Formula & Space group & Theory & Result \\
\hline
ordered ZnSnAs₀.₅Sb₁.₅ & C2, #5 & r2SCAN & mean distance from Sb to its 4 nearest neighbours 2.735 Å \\
In3AlSb2As2 & Pmm2 & HSE06 & mean distance from Sb to its 4 nearest neighbours 2.760 Å \\
ordered Mg₀.₅Cd₀.₅SiSb₁.₅As₀.₅ & P1, #1 & HSE06 & mean distance from Sb to its 4 nearest neighbours 2.697 Å \\
B₃Sb₂P & Cmc2₁, #36 & r2SCAN & mean distance from Sb to its 4 nearest neighbours 2.271 Å \\
ordered In₀.₂₅Ga₀.₇₅Sb₀.₅As₀.₅ & Pmm2, #25 & r2SCAN & mean distance from Sb to its 4 nearest neighbours 2.668 Å \\
BeZnSi₂Sb₃P & P1, #1 & PBEsol & mean distance from Sb to its 4 nearest neighbours 2.548 Å \\
GaAl3Sb3As & Pmm2 & r2SCAN & mean distance from Sb to its 4 nearest neighbours 2.658 Å \\
Mg4BiSbAs2O12 & Amm2 & r2SCAN & mean distance from Sb to its 4 nearest neighbours 2.105 Å \\
ScAl₄Sb₃P₂ & P1, #1 & PBEsol & mean distance from Sb to its 4 nearest neighbours 2.699 Å \\
ordered MgSiP₀.₅Sb₁.₅ & C2, #5 & r2SCAN & mean distance from Sb to its 4 nearest neighbours 2.700 Å \\
ordered In₀.₂₅Ga₀.₇₅P₀.₂₅Sb₀.₅As₀.₂₅ & Pmm2, #25 & HSE06 & mean distance from Sb to its 4 nearest neighbours 2.657 Å \\
ordered Cd₀.₅Zn₀.₅SiSb₀.₅P₁.₅ & P1, #1 & HSE06 & mean distance from Sb to its 4 nearest neighbours 2.605 Å \\
Hg₃Ga₃Sb₂AsTe₃ & Cm, #8 & r2SCAN & mean distance from Sb to its 4 nearest neighbours 2.711 Å; mean distance from As to its 4 nearest neighbours 2.539 Å \\
Ga₇N₃Sb₂As₂ & P1, #1 & HSE06 & mean distance from Sb to its 4 nearest neighbours 2.585 Å \\